Calculated properties

formula & symmetry & observed & method & result \\
\hline
tetragonal intermetallic AgAl3 & I4/mmm, tetragonal & - & r²SCAN & phonon-limited in-plane resistivity ρab at 300 K 5.732 μΩ cm; phonon contribution to the c-axis resistivity at 300 K 6.352 μΩ cm; electron-phonon interaction constant lambda 0.520; mean free path of electrons at 300 K 11.95 nm \\
trigonal ordered Si0.5Ge0.5 & P3m1, trigonal & - & GGA-PBEsol & mean atomic volume 21.3 Å3/atom \\
ZnAl2O4 spinel & - & a = 8.078 Å (cubic), density = 4.62 g/cm³ (gahnite, 298 K, specific gravity) & GGA-PBEsol & unit-cell edge length a 8.098 Å; ρ_calc 4.587 g/cm3; average nearest-neighbor distance ⟨dNN⟩ 1.922 Å \\
trigonal intermetallic Y3Mg2Tl & P-3m1, trigonal & - & GGA-PBEsol & bulk elastic modulus 52 GPa \\